DFT results

[WO(C₂O₄)₃]2- in aqueous media, pentagonal bipyramidal, singlet, ligand bound by 6 carboxyl O; ligand, in any protonation state: oxalate by B3LYP-D4/C-PCM with no outer waters -> W–O(carboxy) bond length, shortest 2.042 Å, longest W–O(carboxyl) bond length 2.115 Å, W–O(oxo) bond distance 1.706 Å